Computed values

rev-vdW-DF2 predicts that CH3NCH2 adsorbed on Si-terminated C54-TiSi2(111) (remark: this method missed its lab check) has an Ead (negative = bound) of -1.76 eV and a formation energy relative to CH4(g), NH3(g) and H2(g) of 1.34 eV.

r²SCAN+rVV10 gives PCl3 adsorbate on a fluorinated α-Al2O3(0001) slab, 15.3 bridging F atoms/nm² (non-dissociative adsorption, θ = 0.73 nm⁻²) (remark: not checked against measurements) an energy of adsorption, negative when adsorption is favorable of -0.31 eV.

ωB97M-V//r²SCAN+rVV10 gives Y(MeCp)3 adsorbed on α-cristobalite SiO2(101) with 4.9 single silanols per nm² (non-dissociative adsorption, θ = 0.61 nm⁻²) (remark: the same calculation in r2SCAN+rVV10 missed its lab check) an energy of adsorption, negative when adsorption is favorable of -1.56 eV.

r²SCAN+rVV10 predicts that Pt(MeCp)Me3 adsorbed on bare NiAl(110) (non-dissociative adsorption, θ = 1.08 nm⁻²) (remark: this method missed its lab check) has an energy of adsorption, negative when adsorption is favorable of -0.71 eV.

vdW-DF2 gives SiMe3F adsorbed on Ir(111), with a quarter layer of O in fcc hollows (2×2) (non-dissociative adsorption, θ = 0.98 nm⁻²) (remark: not checked against measurements) an energy of adsorption, negative when adsorption is favorable of -0.50 eV.

HSE06-D3//r²SCAN+rVV10 gives Ru(EtCp)2 adsorbed on bare bixbyite Y2O3(111) (non-dissociative adsorption, θ = 0.52 nm⁻²) (remark: not checked against measurements) an energy of adsorption, negative when adsorption is favorable of -1.61 eV.

rev-vdW-DF2//r²SCAN+rVV10 gives C2H4 adsorbed on β-Si3N4(0001) with 6.0 F and 6.0 NH per nm² (coverage 0.67 per nm², intact) (remark: not checked against measurements) an energy of adsorption, negative when adsorption is favorable of -0.24 eV.

r²SCAN+rVV10 predicts that AlMe2Cl adsorbed on GaN(0001), with H on three in four of the top Ga atoms (non-dissociative adsorption, θ = 0.95 nm⁻²) (remark: not checked against measurements; the slab has an unscreened polarization field; counts from the monomer, though the vapour can be largely dimers; a bond of the surface opens) has an energy of adsorption, negative when adsorption is favorable of -1.94 eV.

vdW-DF2 predicts that WCl5 on clean Cu(111) (non-dissociative adsorption, θ = 1.14 nm⁻²) (remark: the same calculation in r2SCAN+rVV10 missed its lab check) has an energy of adsorption, negative when adsorption is favorable of -0.94 eV.

RPBE-D3//r²SCAN+rVV10 gives Sn(NMe2)4 adsorbed on Si(111), with one CH3 on each top Si atom (non-dissociative adsorption, θ = 0.87 nm⁻²) (remark: not checked against measurements) an energy of adsorption, negative when adsorption is favorable of -0.51 eV.

rev-vdW-DF2 gives SiF3CH3 adsorbed on Ru/Si-terminated CsCl-type RuSi(110) (remark: this method missed its lab check) an Ead (negative = bound) of -0.28 eV and an energy of formation from CH4(g), SiH4(g), HF(g) and H2(g) of -4.14 eV.

RPBE-D3//r²SCAN+rVV10 gives an adsorbed F atom on AlN(10-10) with every outermost Al capped by one NH2 and every outermost N by one H (at an adsorbate coverage of 1.08 per square nanometre) (remark: not checked against measurements) an energy of adsorption, negative when adsorption is favorable of -2.49 eV and an adsorption energy using one-half the total energy of free F2 as the zero of -1.51 eV.

optB88-vdW//rev-vdW-DF2 gives MoO2F adsorbed on Mo(110) precovered with 7.1 C per nm² (1.12 nm² cell) (remark: the same calculation in rev-vdW-DF2 missed its lab check on clean surfaces; the surface itself rearranges; the layer has a lower arrangement that the search missed; the search may have missed a lower arrangement of the layer; may include a further rebuilding of the surface) an Ead (negative = bound) of -5.84 eV and a shift in adsorption energy vs. the clean surface (positive if weaker) of -0.56 eV.

rev-vdW-DF2 predicts that N2H4 adsorbed on Ru(0001) precovered with 5.9 NH per nm² (1.02 nm² cell) (remark: this method missed its lab check on clean surfaces) has an Ead (negative = bound) of -1.29 eV and a shift in adsorption energy vs. the clean surface (positive if weaker) of 0.44 eV.

r²SCAN+rVV10 gives NO adsorbed on fluorinated monoclinic HfO2(-111), with 18.3 F per nm² (coverage 0.76 per nm², intact) (remark: not checked against measurements; the surface is metastable, as it has a lower form) an energy of adsorption, negative when adsorption is favorable of -0.45 eV.

r²SCAN+rVV10 in VASP gives SiH2 on clean Rh(111) (non-dissociative adsorption, θ = 1.01 nm⁻²) (remark: this method missed its lab check; partly dissociated, with a bond stretched by over 18%; at best metastable, as a reacted form is lower in r2SCAN+rVV10) an energy of adsorption, negative when adsorption is favorable of -4.78 eV.

ωB97M-V//r²SCAN+rVV10 gives BCl3 on an initially clean (111) surface of Cu2O (non-dissociative adsorption, θ = 0.81 nm⁻²) (remark: not checked against measurements; the surface is metastable, as it has a lower form) an energy of adsorption, negative when adsorption is favorable of -3.17 eV.

r²SCAN+rVV10 predicts that CHF3 adsorbed on Si0.5Ge0.5(100)-(2×1), with one H on each dimer atom (coverage 0.82 per nm², intact) (remark: not checked against measurements; one random arrangement of the alloy) has an energy of adsorption, negative when adsorption is favorable of -0.22 eV.

optB88-vdW//rev-vdW-DF2 predicts that Mo(PF3)6(ads) on Mo3Si(110) with Si termination and a precoverage of 8.9 Si/nm² (periodic surface cell of 2.03 square nanometres) (remark: the same calculation in rev-vdW-DF2 missed its lab check on clean surfaces) has an Ead (negative = bound) of -0.81 eV and a shift in adsorption energy vs. the clean surface (positive if weaker) of -0.11 eV.

rev-vdW-DF2//r²SCAN+rVV10 gives Ta(NtBu)(NEt2)3 adsorbed on bare MgO(100) (coverage 0.57 per nm², intact) (remark: not checked against measurements) an energy of adsorption, negative when adsorption is favorable of -0.88 eV.

ωB97M-V//r²SCAN+rVV10 gives MoCl5 on clean Ge(100)-p(2×2) with buckled dimers (non-dissociative adsorption, θ = 0.78 nm⁻²) (remark: the same calculation in r2SCAN+rVV10 missed its lab check) an energy of adsorption, negative when adsorption is favorable of -4.19 eV.

optB88-vdW//rev-vdW-DF2 gives Si2H6(ads) on TiSi(210) (Si-term., b < c < a) (remark: the same calculation in rev-vdW-DF2 missed its lab check; an adsorbate has partly split) an Ead (negative = bound) of -1.76 eV and a ΔEf [SiH4(g)/H2(g) reference] of -1.63 eV.

RPBE//rev-vdW-DF2 predicts that C2H4 adsorbed on Co/Si-terminated CoSi(100) precovered with 15.4 Si per nm² (1.17 nm² cell) (remark: the same calculation in rev-vdW-DF2 missed its lab check on clean surfaces; the surface itself rearranges) has an Ead (negative = bound) of -1.19 eV and a shift in adsorption energy vs. the clean surface (positive if weaker) of -0.50 eV.

ωB97M-V//r²SCAN+rVV10 predicts that MoCl5 adsorbed at the bare (-111) face of monoclinic ZrO2 (non-dissociative adsorption, θ = 0.75 nm⁻²) (remark: not checked against measurements; at best metastable, as a reacted form is lower in r2SCAN+rVV10) has an energy of adsorption, negative when adsorption is favorable of -3.81 eV.